Task: estimate the PBEsol+D3(BJ) result for a (11$\bar{2}$0) slab of CdZnSe$_2$ (P3m1, trigonal) (8.2 Å slab).
Answer: electron affinity 4.13 eV

Task: estimate the r2SCAN result for the (001) surface of ZrSi2 (Cmcm) (3.7 Å film).
Answer: density of states within about 0.2 eV of the Fermi level 0.484 states/eV per atom